Simulation summary

At the SevenNet-l3i5 (machine-learned potential) level, MgOsP2 (R3m) shows a lowest optical phonon at the zone centre (negative if imaginary) of 63.61 cm⁻¹.
At the non-SCC DFTB (tight binding) level, SiC2 (P-3m1) (-0.5% biaxial strain in the (0001) plane) shows a lowest optical phonon at the zone centre (negative if imaginary) of 226.6 cm⁻¹.
According to PBE, the tantalum lutetium sulfide TaLuS$_{2}$ (P$\bar{6}$m2, #187) has a lowest optical phonon at the zone centre (negative if imaginary) of -31.14 cm⁻¹.
According to PBE, the hafnium niobium oxide Hf$_{3}$NbO$_{8}$ (I$\bar{4}$2m, #121) has a lowest optical phonon at the zone centre (negative if imaginary) of -58.32 cm⁻¹.
At the PET-MAD-S 1.6 (machine-learned potential) level, V2TiC3 (P-3m1) shows a lowest optical phonon at the zone centre (negative if imaginary) of 166.6 cm⁻¹.
According to PET-OMat-S (machine-learned potential), Pb$_{4}$SSe$_{2}$Te (R3m, #160) has a lowest optical phonon at the zone centre (negative if imaginary) of 18.39 cm⁻¹.
At the PBEsol level, the yttrium hafnium carbide YHfC$_{2}$ (R$\bar{3}$m, #166) shows a lowest optical phonon at the zone centre (negative if imaginary) of 157.5 cm⁻¹.
According to PBE+D3(BJ), MgH4ZnO4 (P2/m) (+2.4% biaxial strain in the (100) plane) has a lowest optical phonon at the zone centre (negative if imaginary) of 142.8 cm⁻¹, a mean electronic relative permittivity of 3.003 and a long-wavelength refractive index (mean over directions) of 1.733.
According to PBE, NiCuZn$_{2}$ intermetallic (Pmmm, #47) (-1.2% biaxial strain parallel to (010)) has a lowest optical phonon at the zone centre (negative if imaginary) of 121.7 cm⁻¹.
At the PBEsol level, anatase TiO$_{2}$ (I4$_{1}$/amd, #141) (at a pressure of 12 GPa) shows a lowest optical phonon at the zone centre (negative if imaginary) of 153.1 cm⁻¹, a mean electronic relative permittivity of 6.723, a long-wavelength refractive index (mean over directions) of 2.593 and a birefringence (extraordinary less ordinary index) of -0.146. Measurements on TiO2 (anatase, I41/amd) at ambient pressure find an electronic permittivity of 6.25 (single crystal, from square of refractive index), a refractive index of 2.55 (visible) and a size of the birefringence of 0.073 (at 589 nm, uniaxial negative).
At the MACE-MPA-0 (machine-learned potential) level, AlGaB$_{2}$As$_{4}$ (P$\bar{4}$2m, #111) (cell parameters taken from AlGaB$_{2}$P$_{4}$) shows a lowest optical phonon at the zone centre (negative if imaginary) of 40.28 cm⁻¹.
At the PBEsol level, Hg4CdSeTe4 (I-4) shows a lowest optical phonon at the zone centre (negative if imaginary) of 29.85 cm⁻¹.